DFT results

Task: estimate the LAK on r²SCAN geometries result for interstitial H (charge 0; as H on metal; nearest metals Ga at 1.8 Å, Ga at 2.5 Å, Ga at 2.5 Å, Ga at 2.8 Å and Ga at 3.0 Å) in Ga2O3 in the amorphous phase (remark: not checked against measurements; a learned potential made the glass; this form is never the stable one in HSE06).
Answer: standard deviation σ of the entire In, Ga and H hyperfine pattern in ESR 19.3 mT, standard deviation of the complete electron paramagnetic resonance line shape from hyperfine coupling to all indium, gallium and hydrogen nuclei but the single largest contributor 9.1 mT and spin participation ratio (as a fraction of a cell of about 180 atoms) 0.019

Task: estimate the HSE06 on r²SCAN geometries result for interstitial H (charge 0; as H on metal; nearest metals Zn at 1.7 Å, In at 2.5 Å, In at 2.7 Å, Zn at 2.9 Å and In at 3.1 Å) in amorphous In-Ga-Zn oxide (In:Ga:Zn = 4:1:1) (remark: not checked against measurements; a learned potential made the glass; the structure isn't a minimum in HSE06; this form is never the stable one in HSE06).
Answer: standard deviation σ of the entire In, Ga and H hyperfine pattern in ESR 22.5 mT, standard deviation of the complete electron paramagnetic resonance line shape from hyperfine coupling to all indium, gallium and hydrogen nuclei but the single largest contributor 14.3 mT and spin participation ratio (as a fraction of a cell of about 170 atoms) 0.027

Task: estimate the HSE06 on r²SCAN geometries result for an O vacancy (charge +1; the missing O was bonded to 3 In and 1 Zn; nearest metals In at 1.8 Å, In at 2.2 Å, Zn at 2.2 Å, In at 2.8 Å and In at 3.6 Å) in amorphous In-Zn oxide (In:Zn = 2:1) (remark: not checked against measurements; a learned potential made the glass; it may ionize in a larger cell; this form is never the stable one in HSE06).
Answer: standard deviation σ of the entire In, Ga and H hyperfine pattern in ESR 409.8 mT, standard deviation of the complete electron paramagnetic resonance line shape from hyperfine coupling to all indium, gallium and hydrogen nuclei but the single largest contributor 43.8 mT and spin participation ratio (as a fraction of a cell of about 170 atoms) 0.048

Q: What does LAK on r²SCAN geometries give for interstitial H (charge 0; as H on metal; nearest metals Zn at 1.7 Å, Zn at 1.9 Å, Zn at 2.5 Å, Zn at 3.1 Å and Zn at 3.1 Å) in amorphous In-Zn-O with In:Zn = 1:1 (remark: not checked against measurements; a learned potential made the glass; the structure isn't a minimum in HSE06; this form is never the stable one in HSE06)?
A: The standard deviation σ of the entire In, Ga and H hyperfine pattern in ESR is 15.3 mT, the standard deviation of the complete electron paramagnetic resonance line shape from hyperfine coupling to all indium, gallium and hydrogen nuclei but the single largest contributor is 5.8 mT and the spin participation ratio (as a fraction of a cell of about 160 atoms) is 0.048.

Q: What does HSE06 on r²SCAN geometries give for an O vacancy holding one H (charge 0; as H on metal; the missing O was bonded to 2 In, 1 Ga and 1 Zn; nearest metals In at 1.9 Å, In at 2.0 Å, In at 2.6 Å, In at 2.8 Å and Ga at 3.4 Å) in amorphous multicomponent oxide with In, Ga and Zn cations in a mole ratio of 2:3:1 (remark: not checked against measurements; a learned potential made the glass; this form is never the stable one in HSE06)?
A: The standard deviation σ of the entire In, Ga and H hyperfine pattern in ESR is 228.7 mT, the standard deviation of the complete electron paramagnetic resonance line shape from hyperfine coupling to all indium, gallium and hydrogen nuclei but the single largest contributor is 86.1 mT and the spin participation ratio (as a fraction of a cell of about 170 atoms) is 0.049.

Q: What does HSE06 on r²SCAN geometries give for an O vacancy holding one H (charge 0; as H on metal; the missing O was bonded to 1 In, 1 Ga and 1 Zn; nearest metals Ga at 1.7 Å, Zn at 1.9 Å, Zn at 2.9 Å, In at 3.1 Å and In at 3.6 Å) in low-density amorphous structure of InGaZnO4 at 5.24 grams per cubic centimetre (remark: not checked against measurements; a learned potential made the glass; it may ionize in a larger cell)?
A: The standard deviation σ of the entire In, Ga and H hyperfine pattern in ESR is 524.7 mT, the standard deviation of the complete electron paramagnetic resonance line shape from hyperfine coupling to all indium, gallium and hydrogen nuclei but the single largest contributor is 48.2 mT and the spin participation ratio (as a fraction of a cell of about 170 atoms) is 0.032.

Q: What does r2SCAN meta-GGA give for an O vacancy (charge +1; the missing O was bonded to 2 In, 1 Ga and 1 Zn; nearest metals In at 2.1 Å, Zn at 2.3 Å, In at 2.6 Å, In at 3.2 Å and Ga at 3.2 Å) in amorphous multicomponent oxide with In, Ga and Zn cations in a mole ratio of 5:1:3 (remark: not checked against measurements; a learned potential made the glass; it may ionize in a larger cell; this form is never the stable one in HSE06)?
A: The standard deviation σ of the entire In, Ga and H hyperfine pattern in ESR is 412.1 mT, the standard deviation of the complete electron paramagnetic resonance line shape from hyperfine coupling to all indium, gallium and hydrogen nuclei but the single largest contributor is 27.2 mT and the spin participation ratio (as a fraction of a cell of about 170 atoms) is 0.045.

Q: What does HSE06 on r²SCAN geometries give for an O vacancy holding two H (charge +1; as two H on metals; the missing O was bonded to 1 In and 3 Zn; nearest metals Zn at 1.8 Å, Zn at 2.1 Å, In at 2.1 Å, Zn at 2.6 Å and Zn at 3.5 Å) in amorphous multicomponent oxide with In, Ga and Zn cations in a mole ratio of 1:1:2 (remark: not checked against measurements; a learned potential made the glass; this form is never the stable one in HSE06)?
A: The standard deviation σ of the entire In, Ga and H hyperfine pattern in ESR is 29.0 mT, the standard deviation of the complete electron paramagnetic resonance line shape from hyperfine coupling to all indium, gallium and hydrogen nuclei but the single largest contributor is 11.5 mT and the spin participation ratio (as a fraction of a cell of about 160 atoms) is 0.066.

Q: What does HSE06 on r²SCAN geometries give for an O vacancy (charge +1; the missing O was bonded to 2 In and 2 Zn; nearest metals Zn at 2.1 Å, Zn at 2.2 Å, In at 2.3 Å, In at 2.6 Å and Zn at 3.3 Å) in amorphous In-Zn-O with In:Zn = 1:2 (remark: not checked against measurements; a learned potential made the glass; it may ionize in a larger cell; this form is never the stable one in HSE06)?
A: The standard deviation σ of the entire In, Ga and H hyperfine pattern in ESR is 232.2 mT, the standard deviation of the complete electron paramagnetic resonance line shape from hyperfine coupling to all indium, gallium and hydrogen nuclei but the single largest contributor is 135.7 mT and the spin participation ratio (as a fraction of a cell of about 160 atoms) is 0.055.

Q: What does LAK on r²SCAN geometries give for an O vacancy (charge +1; the missing O was bonded to 1 In, 1 Ga and 2 Zn; nearest metals Ga at 1.7 Å, Zn at 1.8 Å, Zn at 2.0 Å, In at 2.6 Å and Zn at 3.3 Å) in amorphous multicomponent oxide with In, Ga and Zn cations in a mole ratio of 5:1:6 (remark: not checked against measurements; a learned potential made the glass; this form is never the stable one in HSE06)?
A: The standard deviation σ of the entire In, Ga and H hyperfine pattern in ESR is 24.3 mT, the standard deviation of the complete electron paramagnetic resonance line shape from hyperfine coupling to all indium, gallium and hydrogen nuclei but the single largest contributor is 6.8 mT and the spin participation ratio (as a fraction of a cell of about 160 atoms) is 0.082.

Task: estimate the HSE06 on r²SCAN geometries result for an O vacancy (charge +1; the missing O was bonded to 1 In and 3 Zn; nearest metals Zn at 1.7 Å, Zn at 1.7 Å, Zn at 1.9 Å, In at 2.4 Å and Ga at 3.6 Å) in amorphous multicomponent oxide with In, Ga and Zn cations in a mole ratio of 1:1:4 (remark: not checked against measurements; a learned potential made the glass; this form is never the stable one in HSE06).
Answer: standard deviation σ of the entire In, Ga and H hyperfine pattern in ESR 7.0 mT, standard deviation of the complete electron paramagnetic resonance line shape from hyperfine coupling to all indium, gallium and hydrogen nuclei but the single largest contributor 5.3 mT and spin participation ratio (as a fraction of a cell of about 160 atoms) 0.067

Task: estimate the r2SCAN meta-GGA result for an O vacancy holding one H (charge 0; as H on metal; the missing O was bonded to 1 In and 2 Ga; nearest metals In at 1.9 Å, Ga at 2.0 Å, Ga at 2.3 Å, Ga at 3.2 Å and Ga at 3.6 Å) in amorphous In-Ga-O with In:Ga = 1:5 (remark: not checked against measurements; a learned potential made the glass; this form is never the stable one in HSE06).
Answer: standard deviation σ of the entire In, Ga and H hyperfine pattern in ESR 259.9 mT, standard deviation of the complete electron paramagnetic resonance line shape from hyperfine coupling to all indium, gallium and hydrogen nuclei but the single largest contributor 48.6 mT and spin participation ratio (as a fraction of a cell of about 180 atoms) 0.048

Q: What does r2SCAN meta-GGA give for an O vacancy (charge +1; the missing O was bonded to 1 In, 1 Ga and 1 Zn; nearest metals In at 1.9 Å, Zn at 2.0 Å, Ga at 2.7 Å, Zn at 3.4 Å and Ga at 3.5 Å) in amorphous multicomponent oxide with In, Ga and Zn cations in a mole ratio of 1:2:1 (remark: not checked against measurements; a learned potential made the glass; it may ionize in a larger cell; this form is never the stable one in HSE06)?
A: The standard deviation σ of the entire In, Ga and H hyperfine pattern in ESR is 382.4 mT, the standard deviation of the complete electron paramagnetic resonance line shape from hyperfine coupling to all indium, gallium and hydrogen nuclei but the single largest contributor is 17.3 mT and the spin participation ratio (as a fraction of a cell of about 170 atoms) is 0.048.

Task: estimate the r2SCAN meta-GGA result for an O vacancy holding one H (charge 0; as H on metal; the missing O was bonded to 2 In, 1 Ga and 1 Zn; nearest metals Zn at 2.1 Å, In at 2.2 Å, In at 2.2 Å, Ga at 2.2 Å and Zn at 3.4 Å) in amorphous multicomponent oxide with In, Ga and Zn cations in a mole ratio of 2:1:3 (remark: not checked against measurements; a learned potential made the glass; this form is never the stable one in HSE06).
Answer: standard deviation σ of the entire In, Ga and H hyperfine pattern in ESR 141.8 mT, standard deviation of the complete electron paramagnetic resonance line shape from hyperfine coupling to all indium, gallium and hydrogen nuclei but the single largest contributor 39.1 mT and spin participation ratio (as a fraction of a cell of about 160 atoms) 0.060

Q: What does LAK on r²SCAN geometries give for an O vacancy (charge +1; the missing O was bonded to 1 In, 1 Ga and 2 Zn; nearest metals In at 1.8 Å, Zn at 2.2 Å, Zn at 2.6 Å, Ga at 3.0 Å and Ga at 3.6 Å) in amorphous multicomponent oxide with In, Ga and Zn cations in a mole ratio of 3:1:2 (remark: not checked against measurements; a learned potential made the glass; this form is never the stable one in HSE06)?
A: The standard deviation σ of the entire In, Ga and H hyperfine pattern in ESR is 496.1 mT, the standard deviation of the complete electron paramagnetic resonance line shape from hyperfine coupling to all indium, gallium and hydrogen nuclei but the single largest contributor is 10.1 mT and the spin participation ratio (as a fraction of a cell of about 170 atoms) is 0.035.

Task: estimate the HSE06 on r²SCAN geometries result for an O vacancy (charge +1; the missing O was bonded to 1 Ga and 2 Zn; nearest metals Ga at 1.8 Å, Zn at 1.9 Å, Zn at 2.6 Å, Zn at 2.8 Å and Zn at 2.9 Å) in amorphous Ga-Zn-O with Ga:Zn = 1:5 (remark: not checked against measurements; a learned potential made the glass; this form is never the stable one in HSE06).
Answer: standard deviation σ of the entire In, Ga and H hyperfine pattern in ESR 70.5 mT, standard deviation of the complete electron paramagnetic resonance line shape from hyperfine coupling to all indium, gallium and hydrogen nuclei but the single largest contributor 0.8 mT and spin participation ratio (as a fraction of a cell of about 150 atoms) 0.040

Q: What does r2SCAN meta-GGA give for an O vacancy holding two H (charge +1; as two H on metals; the missing O was bonded to 2 Ga and 1 Zn; nearest metals Ga at 2.0 Å, Zn at 2.0 Å, Ga at 2.4 Å, Zn at 3.1 Å and Ga at 3.2 Å) in amorphous Ga-Zn-O with Ga:Zn = 1:1 (remark: not checked against measurements; a learned potential made the glass; the structure isn't a minimum in HSE06; this form is never the stable one in HSE06)?
A: The standard deviation σ of the entire In, Ga and H hyperfine pattern in ESR is 13.7 mT, the standard deviation of the complete electron paramagnetic resonance line shape from hyperfine coupling to all indium, gallium and hydrogen nuclei but the single largest contributor is 8.6 mT and the spin participation ratio (as a fraction of a cell of about 160 atoms) is 0.050.

Task: estimate the LAK on r²SCAN geometries result for an O vacancy (charge +1; the missing O was bonded to 3 Ga; nearest metals Ga at 1.7 Å, Ga at 1.9 Å, Ga at 2.2 Å, Ga at 3.4 Å and Ga at 3.5 Å) in amorphous multicomponent oxide with In, Ga and Zn cations in a mole ratio of 1:3:2 (remark: not checked against measurements; a learned potential made the glass; this form is never the stable one in HSE06).
Answer: standard deviation σ of the entire In, Ga and H hyperfine pattern in ESR 61.1 mT, standard deviation of the complete electron paramagnetic resonance line shape from hyperfine coupling to all indium, gallium and hydrogen nuclei but the single largest contributor 13.9 mT and spin participation ratio (as a fraction of a cell of about 170 atoms) 0.045

Q: What does LAK on r²SCAN geometries give for an O vacancy (charge +1; the missing O was bonded to 3 In; nearest metals In at 2.1 Å, In at 2.2 Å, In at 2.6 Å, In at 3.3 Å and Zn at 3.5 Å) in amorphous multicomponent oxide with In, Ga and Zn cations in a mole ratio of 2:1:2 (remark: not checked against measurements; a learned potential made the glass; this form is never the stable one in HSE06)?
A: The standard deviation σ of the entire In, Ga and H hyperfine pattern in ESR is 320.2 mT, the standard deviation of the complete electron paramagnetic resonance line shape from hyperfine coupling to all indium, gallium and hydrogen nuclei but the single largest contributor is 37.2 mT and the spin participation ratio (as a fraction of a cell of about 160 atoms) is 0.047.

Task: estimate the LAK on r²SCAN geometries result for an O vacancy (charge +1; the missing O was bonded to 1 In, 1 Ga and 2 Zn; nearest metals Ga at 1.7 Å, Zn at 2.1 Å, Zn at 2.2 Å, In at 2.4 Å and Zn at 3.5 Å) in amorphous multicomponent oxide with In, Ga and Zn cations in a mole ratio of 4:2:3 (remark: not checked against measurements; a learned potential made the glass; this form is never the stable one in HSE06).
Answer: standard deviation σ of the entire In, Ga and H hyperfine pattern in ESR 74.3 mT, standard deviation of the complete electron paramagnetic resonance line shape from hyperfine coupling to all indium, gallium and hydrogen nuclei but the single largest contributor 14.3 mT and spin participation ratio (as a fraction of a cell of about 170 atoms) 0.044

Task: estimate the r2SCAN meta-GGA result for an O vacancy (charge +1; the missing O was bonded to 2 In and 2 Zn; nearest metals In at 2.1 Å, Zn at 2.2 Å, In at 2.3 Å, Zn at 2.5 Å and Zn at 3.5 Å) in amorphous multicomponent oxide with In, Ga and Zn cations in a mole ratio of 2:1:1 (remark: not checked against measurements; a learned potential made the glass; it may ionize in a larger cell; this form is never the stable one in HSE06).
Answer: standard deviation σ of the entire In, Ga and H hyperfine pattern in ESR 196.3 mT, standard deviation of the complete electron paramagnetic resonance line shape from hyperfine coupling to all indium, gallium and hydrogen nuclei but the single largest contributor 83.9 mT and spin participation ratio (as a fraction of a cell of about 170 atoms) 0.095

Task: estimate the LAK on r²SCAN geometries result for an O vacancy holding one H (charge 0; as H on metal; the missing O was bonded to 3 Ga; nearest metals Ga at 1.7 Å, Ga at 1.9 Å, Ga at 2.1 Å, Zn at 2.6 Å and Zn at 3.4 Å) in amorphous Ga-Zn-O with Ga:Zn = 1:2 (remark: not checked against measurements; a learned potential made the glass; it may ionize in a larger cell; this form is never the stable one in HSE06).
Answer: standard deviation σ of the entire In, Ga and H hyperfine pattern in ESR 89.4 mT, standard deviation of the complete electron paramagnetic resonance line shape from hyperfine coupling to all indium, gallium and hydrogen nuclei but the single largest contributor 7.8 mT and spin participation ratio (as a fraction of a cell of about 160 atoms) 0.040

Task: estimate the r2SCAN meta-GGA result for an O vacancy (charge +1; the missing O was bonded to 1 In and 3 Ga; nearest metals In at 2.0 Å, Ga at 2.1 Å, Ga at 2.2 Å, Ga at 2.4 Å and Ga at 3.1 Å) in amorphous In-Ga-O with In:Ga = 1:2 (remark: not checked against measurements; a learned potential made the glass; this form is never the stable one in HSE06).
Answer: standard deviation σ of the entire In, Ga and H hyperfine pattern in ESR 499.6 mT, standard deviation of the complete electron paramagnetic resonance line shape from hyperfine coupling to all indium, gallium and hydrogen nuclei but the single largest contributor 19.8 mT and spin participation ratio (as a fraction of a cell of about 180 atoms) 0.038

Task: estimate the r2SCAN meta-GGA result for an O vacancy holding two H (charge +1; as two H on metals; the missing O was bonded to 4 Zn; nearest metals Zn at 1.7 Å, Zn at 2.0 Å, Zn at 2.5 Å, Zn at 3.2 Å and Zn at 3.5 Å) in amorphous In-Zn-O with In:Zn = 1:3 (remark: not checked against measurements; a learned potential made the glass; the structure isn't a minimum in HSE06; this form is never the stable one in HSE06).
Answer: standard deviation σ of the entire In, Ga and H hyperfine pattern in ESR 7.9 mT, standard deviation of the complete electron paramagnetic resonance line shape from hyperfine coupling to all indium, gallium and hydrogen nuclei but the single largest contributor 4.3 mT and spin participation ratio (as a fraction of a cell of about 150 atoms) 0.077